A neutral V_S center (next to 2 Au) in LaAuS2 in Pc (32-atom cell, from the pure elements) was studied in PET-MAD-S 1.6 (machine-learned potential), where its defect formation energy equals 2.55 eV. Within r2SCAN+SOC, Zr3SSe3Te2 in P3m1 is found to have a density of states within about 0.4 eV of the Fermi level of 0.215 states/eV per atom. the MgRu2Al3(101) surface in P4/mmm (11.7 Å film) was studied in LDA, where its work function equals 4.12 eV. Within MACE-MPA-0 (machine-learned potential), Ge3O4 in Pbam (remark: doubtful: it relaxed to a cell whose proportions differ from the given one's by over 8%) is found to have a volume of 13.7 Å³ per atom. Within PET-OMat-S (machine-learned potential), a Sb_Pb center (site 1 of 4) in Pb4Sn2Se5Te in P3m1 (1 in 12) is found to have a substitution energy of 0.94 eV. The (110) surface of Sc3Ru2Cu in P4/mmm (9.1 Å film) was studied in r2SCAN+rVV10, where its surface energy equals 2.11 J/m². the BaNiAuP(100) surface in P4/nmm (5.8 Å film) was studied in PBEsol, where its density of states within about 0.2 eV of the Fermi level equals 0.447 states/eV per atom. Within HSE06, a thin film exposing the (100) face of MnAl (manganese aluminum) (about 8 Å thick (on the ordered crystal's own axes), with Ga for the outermost Al) (remark: doubtful) is found to have a work function of 4.63 eV. A Sn_Cu center in Cu2ZnGeTe4 in I-42m (1 in 8) was studied in HSE06 (remark: doubtful), where its substitution energy equals 2.17 eV. Within r2SCAN+SOC, a neutral Cd_Hg center (next to 3 S and 1 Se) in CdHgSSe in Cm (32-atom cell, from the pure elements) (remark: doubtful: it includes the strain energy of another functional's geometry) is found to have a defect formation energy of -1.09 eV. A Pb_In center (11-fold site) in Ni4Ag3In3 in P-3m1 (1 in 9) was studied in r2SCAN, where its substitution energy equals 0.40 eV. An atomically thin sheet of AlB2N3 was studied in WC, where its ionization potential equals 5.50 eV. Within r2SCAN, the (0001) surface of MoGe2 in P6222 (6.7 Å film) is found to have a work function of 4.34 eV. An atomically thin sheet of Ga6Se5S in Cm (2 layers) was studied in HISS (remark: doubtful), where its electron affinity equals 3.57 eV. A Pd_P center (site 1 of 4) in beta-zinc diphosphide (1 in 32) was studied in HSE12, where its theoretical widest gap near the Fermi level equals 1.072 eV, its theoretical gap between filled and empty levels equals 1.072 eV, its net spin moment of the cell equals 1 μB and its largest spin moment on one atom equals 0.220 μB. In experiments on undoped ZnP2 (black modification (type 2), P21/c), the band gap is 1.6 eV (single crystal, 2 K, from D exciton series, E perpendicular to c). A neutral V_Ni center (site 2 of 3) in Sr2Ni4SnSb3 in P-4m2 (30-atom cell, from the pure elements) was studied in PBEsol, where its defect formation energy equals 0.36 eV.